DFT results

At the PBE level, ordered W1.5Mo0.5CrN3 (space group R3) (remark: doubtful: it includes the strain energy of another functional's geometry) shows a mixing enthalpy with respect to R3 WMoN2 and R3 WCrN2 of 10.69 meV atom⁻¹.